DFT results

* nickel germanide Ni5Ge2 in No. 66, neutral Ni_Ge center, 28-atom cell, Ni-rich: MS2 (remark: doubtful: it includes the strain energy of another functional's geometry) defect formation energy 0.85 eV
* Al4P3As in Amm2, neutral P vacancy (site 3 of 4), 32-atom cell, from the pure elements: SevenNet-0 (machine-learned potential) defect formation energy 3.72 eV
* LaAgCuGe2 in I-4m2, neutral La vacancy, 25-atom cell, from the pure elements: r2SCAN+SOC (remark: doubtful: it includes the strain energy of another functional's geometry) defect formation energy 4.65 eV
* Mg4Au3Ge in P4/mmm, neutral Au vacancy (next to 6 Au and 8 Mg), 32-atom cell, from the pure elements: TM (remark: doubtful: it includes the strain energy of another functional's geometry) defect formation energy 1.19 eV
* CdO in Pm-3n, neutral Cd vacancy, 24-atom cell, Cd-rich: SevenNet-l3i5 (machine-learned potential) defect formation energy 4.00 eV
* gallium tantalate in No. 30, neutral Ta_Ga center, 24-atom cell, from the pure elements: DFT-r2SCAN defect formation energy -0.33 eV
* Pt2PdF9 in P321, neutral Pt interstitial, 36-atom cell, from the pure elements: DFT-PBEsol (remark: doubtful: a missing or small moment may come from starting with too little spin, or none) defect formation energy 1.96 eV
* Sc12GaAl3 intermetallic in No. 123, neutral Vac_Sc center (site 5 of 5), 32-atom cell, from the pure elements: DFT (LDA) (remark: doubtful: it includes the strain energy of another functional's geometry) defect formation energy 1.98 eV
* Ge5 La8 Te1 in No. 82, neutral Vac_Ge center (site 2 of 2), 28-atom cell, from the pure elements: PET-OMat-S (machine-learned potential) defect formation energy 2.50 eV
* Pt3 S3 Se5 Ti1 in No. 8, neutral S_Se center (site 2 of 5), 24-atom cell, from the pure elements: rVV10 defect formation energy -0.25 eV
* francium lithium indium chloride Fr2LiInCl6 in No. 225, neutral Vac_Li center, 40-atom cell, from the pure elements: DFT-r2SCAN defect formation energy 4.72 eV
* La2MnIr3 in R-3m, neutral Mn vacancy, 24-atom cell, from the pure elements: MACE-MPA-0 (machine-learned potential) defect formation energy 1.60 eV